First-principles data

Calculations on O9 Pb3 W2 (C2) with r2SCANh yield a formation energy of -1.90 eV per atom.

Calculations on wolframite-type ScTaO₄ (P2/c) (NM calculation) with r2SCAN+U yield a formation energy of -3.58 eV per atom.

With HSE06 hybrid DFT, we obtain for Fe1 O6 Os1 Pb2 (R3) a formation energy of -1.17 eV per atom.

With HSE06 hybrid DFT, we obtain for rutile-type ZrO₂ a formation energy of -3.55 eV per atom. Experiment gives ZrO2 (phase not stated) a formation enthalpy of -1097.5 kJ/mol (298 K).